DFT results

| Formula | Space group | System | Functional | Remark | E − E_FM (FM-initialized reference) [meV per Mn atom] |
|---|---|---|---|---|---|
| beta-MnB | - | antiferromagnetic order between adjacent (010) planes | r2SCAN | doubtful: it includes the strain energy of another functional's geometry | 255.0 |
| Mn2P | P-62m | no spin | LDA | - | -2.15 |
| Mn3GaN | Pm-3m | antiferromagnetic order between adjacent (111) planes | PBE | doubtful: it includes the strain energy of another functional's geometry | -17.92 |
| SrMn2As2 | P-3m1 | spin-restricted | WC | doubtful: it includes the strain energy of another functional's geometry | 259.7 |
| Mn3S2Se | I-4m2 | no spin | LDA | doubtful: it includes the strain energy of another functional's geometry | -558.1 |
| Mn2Al2PbSi | P4mm | no spin | PBEsol | doubtful: it includes the strain energy of another functional's geometry | 166.6 |
| cubic Heusler Mn3Ga | - | spin-restricted | MS2 | doubtful: it includes the strain energy of another functional's geometry | 336.9 |
| La2Mn2O3Se2 | I4/mmm | spin-restricted | PBEsol | doubtful: it includes the strain energy of another functional's geometry | 687.3 |